{"compound": "PbBi2O4", "space_group": "P21", "method": "optB86b-vdW", "computed offset of the lowest direct gap above the band gap Eg in a free-standing single layer [eV]": 0.05, "depth of the highest occupied state below the vacuum level in an isolated layer [eV]": 4.42, "vacuum level offset ΔE_vac between the two sides of an isolated layer [eV]": 0.00, "computed Eg(monolayer) − Eg(bulk) [eV]": 0.13, "areal magnetization of an isolated monolayer [μB per nm²]": 0}